First-principles data

| Compound | Symmetry | Case | Method | γ_avg [J/m²] | Mean tensile surface stress averaged over in-plane directions [N/m] |
|---|---|---|---|---|---|
| Hf₃B₄ (101) | Immm | terminated by half a layer of B, with Hf and B beneath and, on the other side, terminated by half a layer of B, with Hf beneath | r2SCAN meta-GGA | 3.29 | 3.5 |